When AcScTeO6 (P312) (+2% uniaxial strain along [0001]) is calculated with PBEsol, the volume per atom is 14.8 Å^3/atom.
When intermetallic RuAl$_{5}$ (P-3m1) is calculated with HSE12s, the average DOS within approximately ±0.2 eV of the Fermi level is 0.330 states/eV per atom.
We ran PBEsol on HSE06 bands + spin-orbit coupling on beryllium zinc selenide (Be$_{3}$ZnSe$_{4}$) (P-43m) ((110) in-plane biaxial strain of +0.5%) and found that its isotropically averaged electron mobility μ$_{e}$ at 300 K is 187.8 cm2/V·s, its average in-plane electron mobility at 300 K (strain plane) is 195.6 cm2/V·s, its cross-plane electron mobility (normal to the strained plane, 300 K) is 172.2 cm2/V·s, its orientation-averaged mobility of holes at 300 K is 119.5 cm2/V·s, its μ$_{h}$ (strain-plane average, 300 K) is 97.09 cm2/V·s and its hole mobility μ$_{⊥}$ at 300 K (perpendicular to the strain plane) is 164.3 cm2/V·s.
We ran MS-PBEl on intermetallic Mg$_{4}$ZnCd$_{3}$Al$_{4}$ (P-43m) and found that its volume per atom is 21.9 Å^3/atom.
We ran r2SCAN on tungsten tantalum telluride (WTaTe$_{4}$) (R3m) (remark: doubtful: it includes the strain energy of another functional's geometry) and found that its ΔH$_{f}$ is -0.23 eV per atom.
We ran HSE06 on In$_{3}$Ga$_{2}$P$_{3}$As$_{2}$ (Imm2) ((001) in-plane biaxial strain of +1%) and found that its wavenumber of the lowest-lying optical phonon at the Brillouin zone centre (negative if imaginary) is 54.02 cm-1.
We ran HSE06 on Rb$_{2}$Zn$_{2}$PAs (P-6m2) (same cell size and shape as K$_{2}$Zn$_{2}$PAs) and found that its calculated bandgap energy is 1.56 eV.
When intermetallic AuAg$_{4}$ (I4/m) (at a pressure of 5 GPa) is calculated with PBEsol, the wavenumber of the lowest-lying optical phonon at the Brillouin zone centre (negative if imaginary) is 101.8 cm-1.
When TaV3Pt4 (I4/mmm) is calculated with HISS, the average DOS within approximately ±0.4 eV of the Fermi level is 0.380 states/eV per atom, the largest normal-mode wavenumber at the simulation cell's Brillouin-zone center is 271.2 cm-1 and the energy of mixing ΔE$_{mix}$ (reference states: VPt and TaPt, both in space group P4/mmm) is -53.41 meV atom⁻¹.
When palladium iridium silicide (PdIr$_{7}$Si$_{4}$) (I-42m) is calculated with HSE06, the ΔH$_{f}$ is -0.65 eV per atom.
We ran PET-MAD-S 1.6 (machine-learned potential) on BaSbH (R3m) and found that its ΔH$_{f}$ is -0.77 eV per atom.
When La$_{2}$AsS (P4/mmm) is calculated with HISS, the B$_{0}$ is 81 GPa.
When NiAs-type NbS (P63/mmc) (+1.5% biaxial strain in the (10-10) plane) is calculated with HISS (remark: without LO-TO splitting), the highest phonon wavenumber at q = 0 (without LO–TO splitting) is 382 cm-1.
When CuGaSTe (I212121) (on the lattice of CuAlSTe) is calculated with r2SCAN, the average nearest-neighbor distance is 2.392 Å and the mean bond length between the Ga site and its 4 nearest neighbours is 2.469 Å.
When Sr$_{2}$CaSbBr$_{2}$Cl (P4/mmm) is calculated with PET-OMAD-S (machine-learned potential), the C44 is 11.85 GPa, the largest normal-mode wavenumber at the simulation cell's Brillouin-zone center is 194.2 cm-1, the Poisson's ratio (Voigt–Reuss–Hill average) is 0.254, the polycrystalline longitudinal sound velocity is 3.869 km s⁻¹, the aggregate shear-wave velocity V$_{S}$ is 2.221 km s⁻¹ and the Debye temperature from elastic wave velocities is 226.4 K.
When LaCu4Ga (Cmmm) is calculated with PBEsol, the volume per atom is 15.7 Å^3/atom.
When potassium tin chloride (K$_{2}$SnCl$_{6}$) (P-3m1) is calculated with PBEsol, the ε(0) is 10.3.
When In2Al2NSb3 (Pmm2) is calculated with HSE06, the ΔH$_{f}$ is -0.04 eV per atom.
When magnesium titanium nitride (MgTiN$_{2}$) (R-3m) ((0001) in-plane biaxial strain of +2%) is calculated with revM06, the calculated bandgap energy is 3.17 eV.
We ran PET-OMAD-S (machine-learned potential) on intermetallic CaAg$_{3}$Ga$_{2}$ (Cmmm) and found that its G$_{Hill}$ is 34.41 GPa, its Young's modulus (Voigt–Reuss–Hill average) is 89.56 GPa, its Poisson's ratio (Voigt–Reuss–Hill average) is 0.301, its polycrystalline longitudinal sound velocity is 4.056 km s⁻¹, its aggregate shear-wave velocity V$_{S}$ is 2.163 km s⁻¹ and its Debye temperature from elastic wave velocities is 269.9 K.
When Sn$_{2}$As$_{2}$Te$_{5}$ (Cm) is calculated with LDA (remark: doubtful), the average DOS within approximately ±0.2 eV of the Fermi level is 0.214 states/eV per atom.
When intermetallic Ag$_{5}$Zn (Pmmm) is calculated with AM05, the calculated bandgap energy is 0.00 eV.
We ran AM05 on Al$_{2}$PN (P4/mmm) and found that its volume per atom is 12.4 Å^3/atom.
We ran WC on ordered Ge$_{0.75}$Si$_{0.25}$ (P3m1) and found that its volume per atom is 22.2 Å^3/atom.